{"formula": "amorphous Dy0.9Hf0.1O1.55 on top of GaP", "xc": "r2SCAN", "remark": "a learned potential made the glass; this method failed its lab check", "gate dielectric density [g/cm^3]": 8.281, "electronic contribution to the insulator's dielectric constant": 3.834}
{"formula": "amorphous La0.6Al0.4O1.5 on top of SiGe", "xc": "r2SCAN", "remark": "a learned potential made the glass; this method failed its lab check", "gate dielectric density [g/cm^3]": 5.110, "electronic contribution to the insulator's dielectric constant": 3.589}